First-principles data

We ran optB88-vdW//rev-vdW-DF2 on atomic H adsorbed on Ru(0001) precovered with 2.5 (Cp) per nm² (1.59 nm² cell) (remark: the same calculation in rev-vdW-DF2 missed its lab check on clean surfaces; the clean surface's cell may differ in width) and found that its weakening of adsorption relative to the clean surface (positive if weaker) is -0.11 eV.
When CO2 adsorbed on (110)-oriented, Al/Ni-terminated NiAl after prior adsorption of 8.5 CO per nm² (A = 0.94 nm²) is calculated with r²SCAN+rVV10//rev-vdW-DF2 (remark: the same calculation in rev-vdW-DF2 missed its lab check on clean surfaces; it binds differently on the clean surface), the weakening of adsorption relative to the clean surface (positive if weaker) is 0.65 eV.
When monatomic hydrogen adsorbed on the (111) facet of Ir after adsorption of ethyl-Cp groups to an areal density of 1.9 nm⁻² (A = 1.61 nm²) is calculated with RPBE//rev-vdW-DF2 (remark: the same calculation in rev-vdW-DF2 missed its lab check on clean surfaces; the clean surface's cell may differ in width), the weakening of adsorption relative to the clean surface (positive if weaker) is -0.25 eV.
We ran RPBE//rev-vdW-DF2 on BH2 on acac-precovered Rh(111) (1.3 acac/nm²) (1.57 nm² cell, acac: acetylacetonate) (remark: the same calculation in rev-vdW-DF2 missed its lab check on clean surfaces; a bond is so stretched that an adsorbate may be little more than its pieces; the clean surface's cell may differ in width) and found that its weakening of adsorption relative to the clean surface (positive if weaker) is 0.04 eV.
We ran rev-vdW-DF2 on MoF6 adsorbed on Si-terminated tetragonal MoSi2(112) precovered with 19.4 Mo per nm² (1.24 nm² cell) (remark: this method missed its lab check on clean surfaces; the surface itself rearranges; the layer rearranges into a lower form than its reference; an adsorbed state may be short-lived; a ligand has nearly left the adsorbed molecule; it binds differently on the clean surface) and found that its weakening of adsorption relative to the clean surface (positive if weaker) is -2.89 eV.
When CHOH adsorbed on Mo(110) precovered with 7.1 F per nm² (1.12 nm² cell) is calculated with r²SCAN+rVV10//rev-vdW-DF2 (remark: the same calculation in rev-vdW-DF2 missed its lab check on clean surfaces; the layer rearranges into a higher form than its reference, and a lower one may exist; an adsorbed state may be short-lived), the weakening of adsorption relative to the clean surface (positive if weaker) is 0.16 eV.
When TiCl4 adsorbed on the Cl-precovered Si-terminated C54-TiSi2(111) surface (10.3 Cl/nm²) (A = 1.36 nm²) is calculated with RPBE//rev-vdW-DF2 (remark: the same calculation in rev-vdW-DF2 missed its lab check on clean surfaces; the surface itself rearranges; the layer rearranges into a lower form than its reference; it may split as it lands; may include a further rebuilding of the surface; it binds differently on the clean surface), the weakening of adsorption relative to the clean surface (positive if weaker) is -0.38 eV.
We ran optB88-vdW//rev-vdW-DF2 on SiI2(ads) on (Co,Si)-terminated CoSi(100) with O preadsorbed at 7.7 nm⁻² (A = 1.17 nm²) (remark: the same calculation in rev-vdW-DF2 missed its lab check on clean surfaces; the surface itself rearranges; the layer rearranges into a higher form than its reference, and a lower one may exist; an adsorbed state may be short-lived; the layer has a lower arrangement that the search missed) and found that its weakening of adsorption relative to the clean surface (positive if weaker) is 0.30 eV.
We ran rev-vdW-DF2 on Ni(dmap)2 adsorbed on Ni-terminated δ-Ni2Si(100) (axes b < a < c) precovered with 5.1 I per nm² (1.57 nm² cell, dmap: 1-dimethylamino-2-propoxide) (remark: this method missed its lab check on clean surfaces; it binds differently on the clean surface) and found that its weakening of adsorption relative to the clean surface (positive if weaker) is 1.50 eV.
We ran rev-vdW-DF2 on atomic H adsorbed on Al/Sc-terminated Al3Sc(111) precovered with 6.9 H per nm² (2.03 nm² cell) (remark: this method missed its lab check on clean surfaces; the search may have missed a lower arrangement of the layer; the clean surface's cell may differ in width) and found that its weakening of adsorption relative to the clean surface (positive if weaker) is 0.25 eV.